Calculated properties

When an amorphous Ti0.50Si0.50 contact on Si (sample 1) with B in place of the Si atom at site 5 in the film (adjacent to 5 Ti and 3 Si) is calculated with HSE06 + spin-orbit coupling, the segregation energy ΔE_seg vs. bulk is -0.565 eV and the ΔSBH for electrons is -0.035 eV.

When B for Si in plane 1 (site 1, with 2 Ge and 2 Si as neighbours) at a contact of amorphous Ti0.50(Si,Ge)0.50 on Si0.5Ge0.5, sample 13 is calculated with PET-MAD (a learned potential, unrelaxed), the segregation energy ΔE_seg vs. bulk is -0.21 eV.

We ran PET-MAD (a learned potential) on the Σ7 (0001) Ru twist grain boundary with V_Ru at the tight site and found that its grain boundary segregation energy per defect is -0.718 eV and its excess free volume is 0.326 Å.

When a 4-fold supercell of the Σ11(113) grain boundary in copper with the atom at the most spacious site replaced by carbon and the atom at the most crowded site removed is calculated with PET-MAD (a learned potential), the grain boundary segregation energy per defect is 0.202 eV, the GB energy is 0.945 J/m² and the excess free volume is 0.595 Å.

When O migration along the O-Si⁴⁺-O path in a-SiO2 (model A, site 134, Si-O-Si angles 171° and 138°) is calculated with PET-MAD (a learned potential), the E_final − E_initial for the jump is -0.0419 eV and the hopping barrier is 1.56 eV.

When O2 on an O-precovered Ru monolayer on Pt(111) (1/4 ML O) is calculated with the mean of r²SCAN and BEEF-vdW, the barrier to O2 dissociation is 0.00 eV, the ΔE for dissociative adsorption of O2 is -4.97 eV and the work function of the surface without the incoming O2 is 5.41 eV.

We ran PET-MAD (a learned potential) on a Σ5(310) grain boundary in Cu with its tight atom taken out, in a 2-fold cell and found that its grain boundary segregation energy per defect is -0.417 eV, its GB energy is 1.25 J/m² and its excess free volume is 0.399 Å.

We ran r²SCAN (unrelaxed) on the As-for-Si substitution in layer 1 of a-Ti0.50Si0.50/Si interface sample 14 (site 3, NN: 4 Ti + 2 Si) and found that its segregation energy ΔE_seg vs. bulk is -0.807 eV and its ΔSBH for electrons is -0.0497 eV.

We ran PET-MAD (a learned potential) on a Σ3 twist (110) grain boundary in Mo with S in hole 1 and S for its roomy atom, in a 2-fold cell and found that its grain boundary segregation energy per defect is -0.666 eV, its GB energy is 0.146 J/m² and its excess free volume is 0.623 Å.

When atomic oxygen on a +3.6% strained Tc(0001) surface is calculated with PET-MAD (a learned potential), the adsorption energy of oxygen at a coverage of 1/4 ML is -4.92 eV, the differential O chemisorption energy (1/4 → 1/2 ML) is -4.52 eV, the O adsorption energy (θ = 1/2 → 1 ML) is -4.08 eV and the ω_⊥ of adsorbed O at θ = 1/4 ML is 507 cm^-1.

We ran PET-MAD (a learned potential) on C migrating along the Si⁰–Si³⁺–O path at the Si(111)/SiO2 interface (model A, entry 80, Si–Si distance 2.39 Å, Si–O–Si angle 152°) under -6.0% strain and found that its E_final − E_initial for the jump is 2.41 eV and its hopping barrier is 3.11 eV.

We ran PET-MAD (a learned potential) on a Σ = 7 (111) twist boundary in copper with S occupying interstice 1 and O replacing the Cu atom at the roomy site and found that its grain boundary segregation energy per defect is -0.237 eV, its GB energy is 0.174 J/m² and its excess free volume is 0.672 Å.

We ran HSE06 (unrelaxed) on Ga for Si in plane 2 (site 2, with 2 Ge and 2 Si as neighbours) at a contact of amorphous Ti0.50(Si,Ge)0.50 on Si0.5Ge0.5, sample 3 and found that its segregation energy ΔE_seg vs. bulk is -0.494 eV and its ΔSBH for electrons is 0.326 eV.

We ran HSE on Cu hopping along Si⁰-Si³⁺-S(for O) at a Si(111)/SiO2 interface, model E (entry 33: Si-Si 2.43 Å, Si-O-Si 131°) and found that its E_final − E_initial for the jump is -0.317 eV and its hopping barrier is 0.0393 eV.

We ran PET-MAD (a learned potential) on P diffusion along the Si³⁺-Si³⁺-O path at the Si(001)/SiO2 interface (model B, entry 50, Si-Si bond length 2.26 Å, Si-O-Si bond angle 151°) and found that its formation energy referenced to the atom in crystalline Si is 4.18 eV and its E_final − E_initial for the jump is -0.0137 eV.

We ran PET-MAD (a learned potential, unrelaxed) on Se for Si in plane 4 (site 7, with 4 Si as neighbours) at a contact of amorphous Ti0.50Si0.50 on Si, wide sample 5 and found that its segregation energy ΔE_seg vs. bulk is -0.12 eV.